Calculated properties

## α-cristobalite SiO2(101) with 4.9 single silanols per nm², reaction O-H* + Si(nPr)Cl3 → O-SiCl3* + C3H8 (first ligand exchange), 1.63 nm² cell
ωB97M-V//r2SCAN+rVV10 with a CCSD(T) cluster correction results
remark: not checked against measurements
adsorption energy before reaction (negative if bound): -0.63 eV
reaction energy (from the separated reactants to the separated products): -1.32 eV
reaction energy (from the separated reactants to the adsorbed products, before desorption): -1.66 eV
desorption energy of the gaseous product: 0.34 eV